DFT results

Mo3Si (Pm-3n), S migration by the interstitial mechanism, at the highest saddle for diffusion in three dimensions, S next to 3 Mo and 2 Si; r2SCAN meta-GGA; shortest S-Mo distance 2.19 Å; shortest S-Si distance 2.37 Å; distance of S from the nearest ideal Mo site 1.73 Å; length of S's hop 1.88 Å